Calculated properties

compound, symmetry, method, result
Ca3Pt7B2, R-3m, r2SCAN, ε2^inter(0.5 eV) 47; ε2^inter(0.75 eV) 44; ε2^inter(1 eV) 50; ε2^inter(1.25 eV) 43; ε2^inter(1.5 eV) 33; ε2^inter(2 eV) 18
Pt2Zr2Hf, #127, r2SCAN, average Hf Bader charge 0.97 e; average Zr Bader charge 1.63 e; average Pt Bader charge -2.11 e
Ga2Pt8Ta, #12, r2SCAN, electron occupation of the 4p subshell per gallium atom 2.3; barycentre of the filled part of the Ga 4p band referenced to the Fermi energy -4.64 eV
CoLa2GeO6, #14, r²SCAN+U, critical temperature for antiferromagnetic order 10 K; magnetic transition temperature from mean-field theory (MFT) 20 K; paramagnetic Curie temperature θp -44 K; energy width of the spin-wave spectrum 5.6 meV; highest magnon speed 3.3 km/s